cubic nickel (Ni) (Fm-3m, #225), type A step (close-packed edge, {100}-type riser) between (111) terraces, vicinal model: unreconstructed (223), single-height steps, terrace width = 9.9 Å by RPBE on rescaled PBEsol geometries (remark: the same calculation in r2SCAN+rVV10 missed its lab check) => step formation energy per period 359 meV, step formation energy per length 142.9 meV/Å